First-principles data

Calculations on randomly placed As atoms on W sites in W (Im-3m) (3.0 per 100 lattice sites) with PBEsol yield a shortest As–As distance of 2.98 Å, a shortest As–W distance of 2.62 Å and a shortest W–W distance of 2.67 Å.